Simulation summary

compound	symmetry	method	net magnetization [μB per atom]
rhombohedral Y₁₂ScMg₄₅	#160	DFT-r2SCAN	0.00